DFT results

Crystal  Symmetry  Functional  Enthalpy of formation [eV per atom]
CuIn2GeO6  P21/c  r2SCAN  -1.6
SrAl3Ge2  C2/m  r2SCAN  -0.3